Mn₂GeSe₄ olivine / r2SCAN / vibrational Helmholtz free energy at 50 K 26 meV atom⁻¹ / vibrational Helmholtz free energy at 100 K 21 meV atom⁻¹ / vibrational Helmholtz free energy at 200 K -2 meV atom⁻¹ / vibrational Helmholtz free energy at 298 K -36 meV atom⁻¹ / vibrational Helmholtz free energy at 600 K -183 meV atom⁻¹ / vibrational Helmholtz free energy at 1000 K -438 meV atom⁻¹
WIn₆O₁₂ (space group R3̄, #148) / r2SCAN / vibrational Helmholtz free energy at 50 K 62 meV atom⁻¹ / vibrational Helmholtz free energy at 100 K 60 meV atom⁻¹ / vibrational Helmholtz free energy at 200 K 50 meV atom⁻¹ / vibrational Helmholtz free energy at 298 K 31 meV atom⁻¹ / vibrational Helmholtz free energy at 600 K -61 meV atom⁻¹ / vibrational Helmholtz free energy at 1000 K -240 meV atom⁻¹
Ag₂SiS₃ (space group Cmc2₁, #36) / r2SCAN / vibrational Helmholtz free energy at 50 K 38 meV atom⁻¹ / vibrational Helmholtz free energy at 100 K 31 meV atom⁻¹ / vibrational Helmholtz free energy at 200 K 9 meV atom⁻¹ / vibrational Helmholtz free energy at 298 K -23 meV atom⁻¹ / vibrational Helmholtz free energy at 600 K -163 meV atom⁻¹ / vibrational Helmholtz free energy at 1000 K -407 meV atom⁻¹
Al₄CaTe₇ (space group Pmn2₁, #31) / r²SCAN+rVV10 / vibrational Helmholtz free energy at 50 K 29 meV atom⁻¹ / vibrational Helmholtz free energy at 100 K 23 meV atom⁻¹ / vibrational Helmholtz free energy at 200 K -2 meV atom⁻¹ / vibrational Helmholtz free energy at 298 K -37 meV atom⁻¹ / vibrational Helmholtz free energy at 600 K -187 meV atom⁻¹ / vibrational Helmholtz free energy at 1000 K -445 meV atom⁻¹
ReBa₂LiN₄ (space group P2₁/m, #11) / r2SCAN / vibrational Helmholtz free energy at 50 K 63 meV atom⁻¹ / vibrational Helmholtz free energy at 100 K 60 meV atom⁻¹ / vibrational Helmholtz free energy at 200 K 47 meV atom⁻¹ / vibrational Helmholtz free energy at 298 K 25 meV atom⁻¹ / vibrational Helmholtz free energy at 600 K -77 meV atom⁻¹ / vibrational Helmholtz free energy at 1000 K -268 meV atom⁻¹
PtTe2F (space group C2/m) / r²SCAN+rVV10 / vibrational Helmholtz free energy at 50 K 27 meV atom⁻¹ / vibrational Helmholtz free energy at 100 K 22 meV atom⁻¹ / vibrational Helmholtz free energy at 200 K 0.0 meV atom⁻¹ / vibrational Helmholtz free energy at 298 K -34 meV atom⁻¹ / vibrational Helmholtz free energy at 600 K -180 meV atom⁻¹ / vibrational Helmholtz free energy at 1000 K -434 meV atom⁻¹
TlNdSe2 (space group R-3m) / r²SCAN+rVV10 / vibrational Helmholtz free energy at 50 K 16 meV atom⁻¹ / vibrational Helmholtz free energy at 100 K 8 meV atom⁻¹ / vibrational Helmholtz free energy at 200 K -23 meV atom⁻¹ / vibrational Helmholtz free energy at 298 K -67 meV atom⁻¹ / vibrational Helmholtz free energy at 600 K -244 meV atom⁻¹ / vibrational Helmholtz free energy at 1000 K -540 meV atom⁻¹
Tl3BSe3 (space group P21/m) / r²SCAN+rVV10 / vibrational Helmholtz free energy at 50 K 25 meV atom⁻¹ / vibrational Helmholtz free energy at 100 K 14 meV atom⁻¹ / vibrational Helmholtz free energy at 200 K -21 meV atom⁻¹ / vibrational Helmholtz free energy at 298 K -68 meV atom⁻¹ / vibrational Helmholtz free energy at 600 K -251 meV atom⁻¹ / vibrational Helmholtz free energy at 1000 K -553 meV atom⁻¹
Sr2Pt(OH)8 (space group P21/c) / r2SCAN / vibrational Helmholtz free energy at 50 K 167 meV atom⁻¹ / vibrational Helmholtz free energy at 100 K 166 meV atom⁻¹ / vibrational Helmholtz free energy at 200 K 158 meV atom⁻¹ / vibrational Helmholtz free energy at 298 K 146 meV atom⁻¹ / vibrational Helmholtz free energy at 600 K 79 meV atom⁻¹ / vibrational Helmholtz free energy at 1000 K -54 meV atom⁻¹
AlGaMgSe₄ (space group I4̄, #82) / r²SCAN+rVV10 / vibrational Helmholtz free energy at 50 K 35 meV atom⁻¹ / vibrational Helmholtz free energy at 100 K 30 meV atom⁻¹ / vibrational Helmholtz free energy at 200 K 12 meV atom⁻¹ / vibrational Helmholtz free energy at 298 K -18 meV atom⁻¹ / vibrational Helmholtz free energy at 600 K -149 meV atom⁻¹ / vibrational Helmholtz free energy at 1000 K -383 meV atom⁻¹
GaAuS₂ (space group R3̄m, #166) / r2SCAN / vibrational Helmholtz free energy at 50 K 36 meV atom⁻¹ / vibrational Helmholtz free energy at 100 K 31 meV atom⁻¹ / vibrational Helmholtz free energy at 200 K 11 meV atom⁻¹ / vibrational Helmholtz free energy at 298 K -19 meV atom⁻¹ / vibrational Helmholtz free energy at 600 K -152 meV atom⁻¹ / vibrational Helmholtz free energy at 1000 K -388 meV atom⁻¹
ordered W₀.₅Mo₀.₅ (space group Cmmm, #65) / r2SCAN / vibrational Helmholtz free energy at 50 K 33 meV atom⁻¹ / vibrational Helmholtz free energy at 100 K 31 meV atom⁻¹ / vibrational Helmholtz free energy at 200 K 15 meV atom⁻¹ / vibrational Helmholtz free energy at 298 K -11 meV atom⁻¹ / vibrational Helmholtz free energy at 600 K -135 meV atom⁻¹ / vibrational Helmholtz free energy at 1000 K -358 meV atom⁻¹
Pd₆DyNaO₈ (space group Pm3̄, #200) / r2SCAN / vibrational Helmholtz free energy at 50 K 60 meV atom⁻¹ / vibrational Helmholtz free energy at 100 K 58 meV atom⁻¹ / vibrational Helmholtz free energy at 200 K 48 meV atom⁻¹ / vibrational Helmholtz free energy at 298 K 30 meV atom⁻¹ / vibrational Helmholtz free energy at 600 K -64 meV atom⁻¹ / vibrational Helmholtz free energy at 1000 K -244 meV atom⁻¹
Bi₂Sr₂O₅ (space group Pnma, #62) / r2SCAN / vibrational Helmholtz free energy at 50 K 47 meV atom⁻¹ / vibrational Helmholtz free energy at 100 K 43 meV atom⁻¹ / vibrational Helmholtz free energy at 200 K 27 meV atom⁻¹ / vibrational Helmholtz free energy at 298 K 1 meV atom⁻¹ / vibrational Helmholtz free energy at 600 K -116 meV atom⁻¹ / vibrational Helmholtz free energy at 1000 K -329 meV atom⁻¹
Sr₃SbN (space group P6₃/mmc, #194) / r²SCAN+rVV10 / vibrational Helmholtz free energy at 50 K 30 meV atom⁻¹ / vibrational Helmholtz free energy at 100 K 24 meV atom⁻¹ / vibrational Helmholtz free energy at 200 K 1 meV atom⁻¹ / vibrational Helmholtz free energy at 298 K -33 meV atom⁻¹ / vibrational Helmholtz free energy at 600 K -180 meV atom⁻¹ / vibrational Helmholtz free energy at 1000 K -434 meV atom⁻¹
CdBiS₂Cl (space group Pnma, #62) / r2SCAN / vibrational Helmholtz free energy at 50 K 27 meV atom⁻¹ / vibrational Helmholtz free energy at 100 K 21 meV atom⁻¹ / vibrational Helmholtz free energy at 200 K -2 meV atom⁻¹ / vibrational Helmholtz free energy at 298 K -37 meV atom⁻¹ / vibrational Helmholtz free energy at 600 K -186 meV atom⁻¹ / vibrational Helmholtz free energy at 1000 K -444 meV atom⁻¹